Bi1 Sn3 Te4 Y8 (space group R-3m) / r2SCAN+rVV10 / G: 37.0 GPa / Young's modulus: 91.9 GPa / Poisson ratio: 0.24 / ρ: 6.19 g cm⁻³ / bulk modulus under hydrostatic loading: 59.5 GPa / universal anisotropy index (5G_V/G_R + K_V/K_R − 6): 1.0